{"formula": "In2ZnGeN4", "sg": "Pm", "xc": "HSE", "calculated VBM–CBM gap [eV]": 0.97}
{"formula": "Zr2Sn", "sg": "I4/mcm, No. 140", "xc": "HSE", "calculated VBM–CBM gap [eV]": 0.00}